{"formula": "wurtzite AlN", "sg": "No. 186", "case": "Sb-on-N substitution, charge +1, spin 1/2, about C3v symmetry, nucleus: Al with 3 N at 1.86 to 1.87 Å and 1 Sb at 2.39 Å, 2.39 Å from the atom with the most spin, mean of 3 alike", "xc": "PBEsol on HSE06 geometries", "remark": "the isotropic part lacks core polarization", "²⁷Al Fermi contact coupling A_iso [MHz]": -4.61, "b(²⁷Al) = (A∥ − A_iso)/2 [MHz]": 1.89}
{"formula": "α-Al2O3", "sg": "No. 167", "case": "F-on-O substitution paired with a Mg-on-Al substitution, charge +1, spin 1/2, about C1 symmetry, nucleus: Al with 6 O at 1.85 to 1.95 Å, 1.94 Å from the atom with the most spin", "xc": "HSE06", "remark": "HSE06, which gave the structure, may spread the hole too far; the isotropic part lacks core polarization", "²⁷Al Fermi contact coupling A_iso [MHz]": -14.8, "b(²⁷Al) = (A∥ − A_iso)/2 [MHz]": 0.95}